When the gas-phase dissociative ionization e⁻ + SiBr(NMe2)2 → Si(NMe2)2 + Br⁺ + 2 e⁻ is calculated with ωB97M-V//ωB97X-D3(BJ) (remark: not checked against measurements), the thermochemical threshold energy at 0 K is 13.77 eV.

When dissociative ionization of gaseous SiF(OH)3 by electron impact to give SiF(OH)2 + OH⁺ + 2 e⁻ is calculated with PBE0-D3(BJ)//ωB97X-D3(BJ) (remark: not checked against measurements), the thermochemical threshold energy at 0 K is 18.59 eV.